Calculated properties

tetragonal Li4Ba3Cu2S6 (I4/mmm, #139)
functional: HSE06
calculated electronic band gap: 1.76 eV

LiNiCuGe (F-43m)
functional: r2SCAN
B_0: 125 GPa